Calculated properties

PBE+D3(BJ) run on TaPt3S2Se6 in Pm, Sb substituting for S (next to 2 Pt and 1 Ta), 1 in 6 finished: lattice constant a = 8.173 Å, lattice constant b = 3.639 Å, lattice constant c = 8.280 Å, mean distance from the doped site to its 3 nearest neighbours = 2.734 Å, change in volume per atom = 0.220 %
optB86b-vdW run on Bi3 Sb1 Te6, Sn dopant on a Bi site (Sn_{Bi}) (site 2 of 3) in a sheet, on 1 of 6 sublattice sites (remark: doubtful: differences from other cells or methods may come from unequal k-meshes, smearings or other settings) finished: net spin moment of the cell = 0.005 μB, largest spin moment on one atom = 0.001 μB
r²SCAN run on intermetallic PdNi in R-3m, (10-11) facet, 4.6-Å-thick slab (remark: doubtful: it includes the strain energy of another functional's geometry) finished: surface energy = 1.76 J/m2
r²SCAN run on titanium palladium nickel silicide Ti2PdNiSi4 in Pm, neutral Pd-on-Si antisite defect (Pd_{Si}) (next to 2 Ni, 1 Pd, 3 Si and 4 Ti), 32-atom host supercell finished: density of states within about 0.4 eV of the Fermi level = 0.403 states/eV per atom